DFT results

With HSE06, we obtain for the (001) surface of HfTaGe (P4/nmm) (14.8 Å film) a calculated band gap of 0.00 eV.